HSE gives YSb in F-43m, no. 216 a calculated band gap of 2.16 eV.

MACE-MPA-0 (machine-learned potential) gives ZrNbF6 in I4/mmm, no. 139 a VRH Poisson's ratio of 0.371.

HSE06@PBE predicts that SiCl3 in C2/m, no. 12 ([010]–[100] shear strain: +6.75%) has a calculated band gap of 6.10 eV.

BLYP predicts that ScIn3B2N6 in Cm has a mh* (harmonic average over directions) of 0.370 mₑ.

When unstrained Mo0.5Ru0.5 (alloy) is measured, the band gap is 0 eV (a metal, no gap). revPBE+SOC predicts that MoRu in P4/mmm, no. 123 (constrained to the NbRu lattice) has a calculated band gap of 0.00 eV.

GW (G₀W₀@LDA) predicts that NaLi2Sb in Fm-3m, no. 225 has a calculated min. direct gap of 2.464 eV.

optB88-vdW gives TiMoGe2 in P-6m2, no. 187 (+1.6% (0001) biaxial strain) a calculated band gap of 0.00 eV.

r²SCAN predicts that ordered Hf0.75Zr0.25O2 in P-42m, no. 111 (-3.6% (001) biaxial strain) has a V/N of 10.4 Å³/atom.

GGA-PBEsol predicts that CuAlNBr in I212121, no. 24 (-1.6% (001) biaxial strain) has a maximum first-shell bond length around nitrogen of 1.889 angstrom and a (001) out-of-plane strain of 1.508 %.

r²SCAN predicts that a free-standing 2D crystal of ScSnSbTe4 (remark: doubtful) has an electron affinity χ of 3.90 eV.

LDA predicts that VNb2CN2 in Immm, no. 71 (remark: doubtful) has an electronic DOS in a window of about ±0.2 eV centered on the Fermi energy of 0.553 states/eV per atom.

GGA-PBEsol predicts that a free-standing 2D crystal of ZrS2 (remark: without LO-TO splitting) has a highest Γ-point phonon frequency of 342 cm-1.

rSCAN predicts that Hg3CdS2Te2 in P4/mmm, no. 123 has an electronic DOS in a window of about ±0.2 eV centered on the Fermi energy of 0.458 states/eV per atom.

PBE+U+D3 predicts that CsAuO in Cmcm, no. 63 has a bulk elastic modulus of 18 GPa.

GGA-PBEsol gives AgPt3Au2 in C2 (+0.8% biaxial strain in the (001) plane) a V/N of 16.0 Å³/atom.

PET-OMAD-S (machine-learned potential) predicts that ZnAl2CGe in P3m1, no. 156 (remark: doubtful: it relaxed to a cell whose proportions differ from the given one's by over 8%) has a V/N of 16.0 Å³/atom.

GGA-PBEsol gives TiSn3S4Se4 in C2/m, no. 12 (ε_biax = +3% in the (010) plane, all other strains zero) an electronic DOS in a window of about ±0.4 eV centered on the Fermi energy of 0.325 states/eV per atom, a strain-induced change in total energy of 10.65 meV/atom and a direction-averaged in-plane stress σip (positive for tension) of 2.315 GPa.

r²SCAN gives W2Mo2STe7 in Pm, no. 6 (under uniaxial strain of -1% in the [100] direction) (remark: doubtful) a mh* (harmonic average over directions) of 1.990 mₑ.

SevenNet-l3i5 (machine-learned potential) predicts that SrNb2C2 in P2/m, no. 10 (+1% (010) biaxial strain) has a strain-induced change in total energy of 2.570 meV/atom and a direction-averaged in-plane stress σip (positive for tension) of 2.259 GPa.

GFN1-xTB (tight binding) gives rock-salt TiN in Fm-3m (-0.75% biaxial strain in the (001) plane) a strain-induced change in total energy of 1.022 meV/atom and a direction-averaged in-plane stress σip (positive for tension) of -2.993 GPa.

GGA-PBEsol gives VWSb2 in P-3m1, no. 164 (remark: doubtful: it includes the strain energy of another functional's geometry) a ΔHf of 0.35 eV per atom.

GGA-PBEsol predicts that lithium niobate-type MgTiO3 has a frequency of the lowest Γ-point optical mode (negative values denote imaginary frequencies) of 239.5 cm-1.

r²SCAN gives LiNiP2O7 in C2 a largest local spin magnetic moment μ_spin of 0.979 Bohr magnetons.

PET-OMAD-S+D3(BJ) (machine-learned potential) predicts that berndtite (SnS2) in P-3m1, no. 164 (under uniaxial strain of +2% in the [1-100] direction) has a frequency of the lowest Γ-point optical mode (negative values denote imaginary frequencies) of 202.2 cm-1.